DFT results

Crystal & Symmetry & System & Functional & Remark & Result & experiment \\
\hline
Hf2CrMn3 & R-3m, no. 166 & - & DFT (LDA) & doubtful & net moment 0.40 μB per atom & - \\
zinc blende ZnSe & - & +5.4% [110]/[001] shear strain & DFT (LDA) & - & calculated smallest direct gap 0.869 eV & unstrained ZnSe (zincblende, F-43m): band gap = 2.67 eV \\
SnZn4Se5 & Imm2, no. 44 & - & DFT-r2SCAN & - & longest distance from Zn to its first shell of neighbours 2.590 Å & - \\
HfZrTiTe6 & P312, no. 149 & - & rVV10 & - & energy of formation -0.74 eV per atom & - \\
ZrCo2P2 & P-3m1, no. 164 & +2% strain applied along the [11-20] axis & MACE-MPA-0 (machine-learned potential) & - & energy relative to the unstrained cell 2.711 meV/atom; uniaxial stress, positive in tension 3.160 GPa & - \\
TaIr2Cu & I4/mmm, no. 139 & (001) in-plane biaxial strain of +1.6% & r²SCAN+SOC & - & density of states within about 0.2 eV of the Fermi level 0.469 states/eV per atom; mean Fermi velocity 5.197 10⁵ m/s; energy relative to the unstrained cell 4.707 meV/atom; mean in-plane stress, positive in tension 3.156 GPa & - \\
Pb2HgO2I2 & C2/m, no. 12 & - & r²SCAN+rVV10 & - & volume 25.6 Å³ per atom & - \\
Y2SbSe & P4/mmm, no. 123 & - & MS-B86bl & - & energy of formation -1.51 eV per atom & - \\
zinc blende BN & - & +0.75% [110]/[001] shear strain & PET-OMat-S+D3(BJ) (machine-learned potential) & - & energy relative to the unstrained cell 0.344 meV/atom; shear stress 2.856 GPa & - \\
La3AlS & Pm-3m, no. 221 & - & DFT-r2SCAN & - & lowest optical phonon at the zone centre (negative if imaginary) 15.97 cm⁻¹ & - \\
Sr2AuO4 & I4/mmm & - & DFT (LDA) & - & energy of formation -2.13 eV per atom & - \\
MgZrN2 & I41/amd & -1% biaxial strain in the (001) plane & DFT-HSE06 & - & calculated smallest direct gap 1.653 eV & - \\
BaLaS2F & P4/nmm & +0.5% biaxial strain in the (100) plane & revPBE0 & - & lowest optical phonon at the zone centre (negative if imaginary) 18.01 cm⁻¹ & - \\
ordered Ga0.5Al0.5As0.5Sb0.5 & Pmm2, no. 25 & at a pressure of 4.5 GPa & DFT-r2SCAN & without LO-TO splitting & top optical phonon 373 cm⁻¹ & - \\
Hf2ZrSnSe8 & P3m1 & - & PET-OMat-S+D3(BJ) (machine-learned potential) & - & shear modulus (Hill average) 25.15 GPa; Young's modulus (Hill average) 62.01 GPa; elastic constant C11 113.2 GPa; elastic constant C12 28.31 GPa; elastic constant C13 12.32 GPa; elastic constant C33 49.40 GPa & - \\
SrBi2Se6 & P-31m & - & MACE-MPA-0 (machine-learned potential) & - & volume 32.6 Å³ per atom & - \\
Ba2SrGa2AsP3 & Cm, no. 8 & - & DFT-r2SCAN & - & volume 26.8 Å³ per atom & - \\
Cu2CdGeS2Se2 & Fmm2, no. 42 & (001) in-plane biaxial strain of -1.2% & DFT-PBEsol & doubtful: the gap is so narrow that the bands may be crossed or inverted & calculated band gap 0.14 eV & - \\
BaSnO3 & Pnma, no. 62 & - & DFT-PBEsol & - & static permittivity 13.4 & BaSnO3 (perovskite, Pm-3m): static permittivity = 18 (298 K) \\
Ca4YScSe6 & C2/m, no. 12 & - & DFT-PBEsol & - & energy of formation -1.93 eV per atom & - \\
ZrPtZnIn & Imm2 & - & r²SCAN+D3(BJ)-ATM & - & density of states within about 0.4 eV of the Fermi level 0.344 states/eV per atom & - \\
CoNiAl2 & P4/mmm & on the lattice of CoNiZn2 & r²SCAN+SOC & - & net moment 0.25 μB per atom & - \\
BaAg2SnS2Se2 & C2, no. 5 & - & DFT-r2SCAN & without LO-TO splitting & top optical phonon 338 cm⁻¹ & - \\
PtSn & P63/mmc, no. 194 & lattice parameters set to TiSn values & rVV10 & - & density of states within about 0.2 eV of the Fermi level 0.440 states/eV per atom; mean Fermi velocity 8.297 10⁵ m/s & - \\